compound; symmetry; theory; isotropic aggregate VS [km/s]; Debye temperature from elastic constants [K]
As1 Bi1 P4 Y6; No. 12; PET-OMAD-S (machine-learned potential); 2.986; 344.0
W5Al; C2/m; PBEsol; 2.750; 366.6